We ran r²SCAN+rVV10 on V₄Pd₃ [P6/mmm] and found that its volume is 14.2 Å³/atom.
When TiVRuSn [F4̄3m] is calculated with r²SCAN, the volume is 15.9 Å³/atom.